Relaxed structures from a DFT study of the reaction RuOF4* → RuF4* + O* on Ru(0001) precovered with 4.9 C2H5 per nm²

They can include metastable forms and reference structures, such as a clean host or a free molecule. Learned potentials proposed many of the starting structures, and made any amorphous part.

A slab (C10H25Ru64), relaxed in rev-vdW-DF2 with the first 32 atoms held:
99
Lattice="10.8425 0 0 -5.4212 9.3898 0 0 0 25" pbc="T T F"
Ru 0 1.565 6
Ru 2.711 1.565 6
Ru 5.421 1.565 6
Ru 8.132 1.565 6
Ru -1.355 3.912 6
Ru 1.355 3.912 6
Ru 4.066 3.912 6
Ru 6.777 3.912 6
Ru -2.711 6.26 6
Ru 0 6.26 6
Ru 2.711 6.26 6
Ru 5.421 6.26 6
Ru -4.066 8.607 6
Ru -1.355 8.607 6
Ru 1.355 8.607 6
Ru 4.066 8.607 6
Ru 1.355 0.783 8.138
Ru 4.066 0.783 8.138
Ru 6.777 0.783 8.138
Ru 9.487 0.783 8.138
Ru 0 3.13 8.138
Ru 2.711 3.13 8.138
Ru 5.421 3.13 8.138
Ru 8.132 3.13 8.138
Ru -1.355 5.477 8.138
Ru 1.355 5.477 8.138
Ru 4.066 5.477 8.138
Ru 6.777 5.477 8.138
Ru -2.711 7.825 8.138
Ru 0 7.825 8.138
Ru 2.711 7.825 8.138
Ru 5.421 7.825 8.138
Ru 4.075 3.915 10.225
Ru -0.008 1.548 10.257
Ru 2.732 1.569 10.257
Ru 5.405 1.572 10.273
Ru 8.157 1.553 10.274
Ru -1.356 3.907 10.276
Ru 1.377 3.911 10.273
Ru 6.773 3.906 10.261
Ru -0.01 6.241 10.252
Ru 2.726 6.243 10.285
Ru -2.7 6.251 10.273
Ru 5.42 6.251 10.272
Ru -4.064 8.604 10.277
Ru -1.353 8.615 10.273
Ru 1.361 8.601 10.268
Ru 4.076 8.61 10.265
Ru 1.373 0.772 12.326
Ru 6.775 0.778 12.288
Ru 0.027 3.111 12.313
Ru 8.092 3.15 12.342
Ru 4.075 5.447 12.313
Ru 1.355 5.478 12.347
Ru 6.78 5.516 12.322
Ru -2.726 7.816 12.323
Ru -0.01 7.792 12.313
Ru 2.741 7.806 12.328
Ru 5.433 7.796 12.312
Ru 4.086 0.741 12.399
Ru 9.463 0.721 12.399
Ru 2.662 3.101 12.371
Ru 5.484 3.155 12.376
Ru -1.311 5.491 12.375
C 1.469 2.508 14.08
C -0.142 6.059 14.121
H 0.348 2.841 14.166
C 6.615 3.15 14.238
H 7.78 3.13 14.234
H 0.959 5.697 14.23
H 1.36 1.377 14.253
H -0.02 7.175 14.311
H 2.692 7.903 14.449
C 4.401 0.428 14.513
C 9.185 0.465 14.529
H 5.427 0.034 14.666
H 6.395 2.186 14.731
H 6.565 5.294 14.749
H -2.253 8.002 14.749
H 8.359 1.118 14.851
H 4.419 1.451 14.919
H 4.411 7.798 14.947
H 10.105 0.864 14.99
C 3.515 8.435 15.016
C 6.267 4.313 15.175
H -0.873 4.399 15.343
H 5.181 4.367 15.349
C -2.021 8.952 15.276
H 2.438 0.072 15.421
C 2.073 3.062 15.383
H 2.105 4.16 15.356
C -0.828 5.497 15.382
H 3.102 2.707 15.522
H -1.859 5.867 15.463
H 3.149 8.402 16.062
H 6.775 4.215 16.153
H 1.483 2.752 16.265
H -0.285 5.79 16.299
H -1.642 8.67 16.277
